DFT results

DFT-r2SCAN run on IrAl2 (space group Pnma) finished: CIELAB lightness L* = 71, colour parameter a* = 1, b* = 4, C* = 4